Calculated properties

We ran SevenNet-0 (machine-learned potential) on Fe₂CoPd (P6̄m2) and found that its ΔEf is -0.01 eV atom⁻¹.
When MgZnSe₂ (P3m1) is calculated with PET-OMat-S (machine-learned potential), the ΔEf is -0.97 eV atom⁻¹.
In experiments on BaTiO3 (P4mm), the formation enthalpy is -1659.8 kJ/mol (298 K). We ran RPBE on tetragonal barium titanium oxide and found that its ΔEf is -2.93 eV atom⁻¹.
When Ga₃N₂As (Imm2) is calculated with MACE-MPA-0 (machine-learned potential), the ΔEf is -0.21 eV atom⁻¹.